{"formula": "hexagonal GaBaBO3F2", "sg": "P-62c", "xc": "PBEsol0", "theoretical Eg [eV]": 7.85}
{"formula": "monoclinic ordered In0.875Al0.125N", "sg": "Pm", "case": "under biaxial strain of -0.5% in the (001) plane", "xc": "DFT (LDA)", "remark": "doubtful: the gap is so narrow that the bands may be crossed or inverted", "theoretical Eg [eV]": 0.03}
{"formula": "monoclinic titanium tungsten nickel silicide Ti2WNiSi4", "sg": "Pm", "case": "under biaxial strain of -2% in the (100) plane", "xc": "DFT-PBEsol", "theoretical Eg [eV]": 0.00}
{"formula": "trigonal Al3PAsSb", "sg": "P3m1", "case": "P = 4 GPa", "xc": "GW (G₀W₀@PBE)", "theoretical Eg [eV]": 0.95}
{"formula": "LuAl3O6", "sg": "R3", "xc": "DFT-r2SCAN", "theoretical Eg [eV]": 5.66}
{"formula": "monoclinic Ge2InSbTe5", "sg": "Cm", "case": "under biaxial strain of +3% in the (100) plane", "xc": "HSE06@PBE", "remark": "doubtful: the k-points may have missed a band edge, or a crossing of bands", "theoretical Eg [eV]": 0.70}
{"formula": "cubic ordered Ba0.5Sr0.5TiO3", "sg": "Fm-3m", "expt.": "Ba0.5Sr0.5TiO3 (alloy, Pm-3m): optical gap 3.05 eV (film, spin-coated at 5500 rpm on Si, annealed at 850 C, Tauc plot from reflectance)", "xc": "DFT-PBE", "theoretical Eg [eV]": 1.82}
{"formula": "3R-niobium diselenide", "case": "under biaxial strain of -4.5% in the (0001) plane", "expt.": "unstrained NbSe2 (trigonal prismatic polymorph): band gap 0 eV (a metal, no gap)", "xc": "rSCAN", "theoretical Eg [eV]": 0.00}
{"formula": "cubic germanium telluride", "sg": "Fm-3m", "expt.": "GeTe (R3m): optical gap 0.5 eV", "xc": "DFT-r2SCAN", "remark": "doubtful: the gap is so narrow that the bands may be crossed or inverted", "theoretical Eg [eV]": 0.14}
{"formula": "CuAu-ordered copper indium sulfide", "sg": "P-4m2", "case": "uniaxial strain ∥ [100]: -1%", "expt.": "unstrained CuInS2 (phase not stated): band gap 1.55 eV (77 K)", "xc": "DFT-PBEsol", "theoretical Eg [eV]": 0.00}
{"formula": "epsilon-cobalt monosilicide", "case": "-4.5% biaxial strain parallel to (001), zero out-of-plane strain", "xc": "DFT-PBE", "theoretical Eg [eV]": 0.00}
{"formula": "orthorhombic hafnium vanadium oxide HfVO4", "sg": "Cmmm", "case": "constrained to the TiVO4 lattice", "xc": "DFT-PBE", "theoretical Eg [eV]": 0.00}
{"formula": "ordered W0.5Mo0.5Se2", "case": "isolated sheet, uniaxial strain of +0.8% parallel to the shortest primitive vector", "xc": "HSE06@PBE", "theoretical Eg [eV]": 2.05}
{"formula": "zinc-blende aluminum phosphide", "sg": "F-43m", "case": "-3% biaxial strain parallel to (110), zero out-of-plane strain", "expt.": "unstrained AlP (zinc blende, F-43m): band gap 2.43 eV (298 K)", "xc": "HSE06@PBE", "theoretical Eg [eV]": 2.01}
{"formula": "grattarolaite (Fe3PO7)", "sg": "R3m", "case": "-2.25% biaxial strain in the (0001) plane", "xc": "DFT-PBEsol", "remark": "not the ground state; doubtful: the gap is so narrow that the bands may be crossed or inverted", "theoretical Eg [eV]": 0.12}
{"formula": "trigonal Al3P2As", "sg": "P3m1", "xc": "GW (G₀W₀@LDA)", "theoretical Eg [eV]": 1.78}